First-principles data

Compound; Symmetry; Method; Volumetric mass density [g/cc]; Energy relative to the most stable decomposition products [meV atom⁻¹]; E_coh [eV/atom]; N(E_F) [per eV per atom]
Bi3Ni4; Cmcm, #63; r²SCAN+rVV10; 11.83; 93; 3.81; 0.63